scalar-relativistic PBE0 run on isolated system of one neutral gallium atom and one neutral bromine atom, zero of energy at infinitely separated atoms, lowest electronic state obtained (remark: not checked against measurements) finished: interatomic potential energy U(r) at r = 1.2 Å = 47.30 eV, interatomic potential energy U(r) at r = 1.3 Å = 29.87 eV, interatomic potential energy U(r) at r = 1.4 Å = 18.20 eV, interatomic potential energy U(r) at r = 1.5 Å = 10.34 eV, interatomic potential energy U(r) at r = 1.6 Å = 5.061 eV, interatomic potential energy U(r) at r = 1.8 Å = -0.799 eV
scalar-relativistic Hartree-Fock run on isolated system of one neutral arsenic atom and one neutral gold atom, zero of energy at infinitely separated atoms, lowest electronic state obtained (remark: not checked against measurements) finished: interatomic potential energy U(r) at r = 0.35 Å = 8963.9 eV, interatomic potential energy U(r) at r = 0.4 Å = 6160.5 eV, interatomic potential energy U(r) at r = 0.45 Å = 4353.4 eV, interatomic potential energy U(r) at r = 0.5 Å = 3110.8 eV, interatomic potential energy U(r) at r = 0.6 Å = 1632.2 eV, interatomic potential energy U(r) at r = 0.7 Å = 921.3 eV
scalar-relativistic Hartree-Fock run on isolated system of one neutral calcium atom and one neutral tungsten atom, zero of energy at infinitely separated atoms, lowest electronic state obtained (remark: not checked against measurements; lacks spin-orbit coupling, which matters here) finished: interatomic potential energy U(r) at r = 1.6 Å = 15.26 eV, interatomic potential energy U(r) at r = 1.8 Å = 8.469 eV, interatomic potential energy U(r) at r = 2 Å = 5.061 eV, interatomic potential energy U(r) at r = 2.2 Å = 2.933 eV, interatomic potential energy U(r) at r = 2.4 Å = 1.560 eV, interatomic potential energy U(r) at r = 2.6 Å = 0.755 eV
scalar-relativistic CCSD(T) run on an isolated pair of neutral B and Pb atoms, lowest electronic state found, relative to the separate atoms (remark: not checked against measurements) finished: interatomic potential energy U(r) at r = 0.3 Å = 2681.1 eV, interatomic potential energy U(r) at r = 0.35 Å = 1826.2 eV, interatomic potential energy U(r) at r = 0.4 Å = 1284.2 eV, interatomic potential energy U(r) at r = 0.45 Å = 932.2 eV, interatomic potential energy U(r) at r = 0.5 Å = 694.4 eV, interatomic potential energy U(r) at r = 0.6 Å = 400.0 eV
scalar-relativistic Hartree-Fock run on isolated system of one neutral sodium atom and one neutral vanadium atom, zero of energy at infinitely separated atoms, lowest electronic state obtained (remark: not checked against measurements) finished: interatomic potential energy U(r) at r = 0.45 Å = 769.7 eV, interatomic potential energy U(r) at r = 0.5 Å = 557.5 eV, interatomic potential energy U(r) at r = 0.6 Å = 314.6 eV, interatomic potential energy U(r) at r = 0.7 Å = 195.0 eV, interatomic potential energy U(r) at r = 0.8 Å = 130.8 eV, interatomic potential energy U(r) at r = 0.9 Å = 90.74 eV
scalar-relativistic ωB97M-V run on isolated system of one neutral krypton atom and one neutral iodine atom, zero of energy at infinitely separated atoms, lowest electronic state obtained (remark: not checked against measurements) finished: interatomic potential energy U(r) at r = 3.5 Å = -0.025 eV
scalar-relativistic ωB97M-V run on isolated system of one neutral selenium atom and one neutral iodine atom, zero of energy at infinitely separated atoms, lowest electronic state obtained (remark: not checked against measurements) finished: interatomic potential energy U(r) at r = 1.3 Å = 65.06 eV, interatomic potential energy U(r) at r = 1.4 Å = 43.45 eV, interatomic potential energy U(r) at r = 1.5 Å = 28.42 eV, interatomic potential energy U(r) at r = 1.6 Å = 17.99 eV, interatomic potential energy U(r) at r = 1.8 Å = 5.958 eV, interatomic potential energy U(r) at r = 2 Å = 0.600 eV
scalar-relativistic Hartree-Fock run on isolated system of one neutral yttrium atom and one neutral rhodium atom, zero of energy at infinitely separated atoms, lowest electronic state obtained (remark: not checked against measurements) finished: interatomic potential energy U(r) at r = 0.3 Å = 10496.5 eV, interatomic potential energy U(r) at r = 0.35 Å = 7137.8 eV, interatomic potential energy U(r) at r = 0.4 Å = 5071.7 eV, interatomic potential energy U(r) at r = 0.45 Å = 3556.1 eV, interatomic potential energy U(r) at r = 0.5 Å = 2562.4 eV, interatomic potential energy U(r) at r = 0.6 Å = 1444.9 eV